CHCHC* ⟶ C$_{2}$H$_{2}$* + C* dissociation on the Si-terminated (111) facet of TiSi$_{2}$ (C54 phase) / rev-vdW-DF2 (remark: this method missed its lab check; the saddle has no imaginary mode on a rigid slab) / intrinsic activation energy of the surface step, from the adsorbed reactant: 1.21 eV